Calculated properties

compound  space group  method  shortest Sb–neighbor distance in the first coordination shell [Å]  maximum distance from Sb to its first-shell neighbors [Å]
In4GaAs2Sb3  Cm  PBEsol  2.651  2.836
Ga3Al3As2Sb4  Cm  r2SCAN  2.630  2.690